Computed values

NiCr3O6 (space group R3); r²SCAN+U shifted to the HSE06 gap; ordinary refractive index at 589 nm: 2.29; refractive index along the c axis at 589 nm: 3.26
FrHPO3F (space group P-1); r²SCAN shifted to the HSE06 gap; RI at 589 nm (vibration direction 47° from a): 1.51; real part of the refractive index at 589 nm with the electric field 8° off the b axis: 1.54; n at 589 nm along the indicatrix axis 36° from the crystallographic c axis: 1.58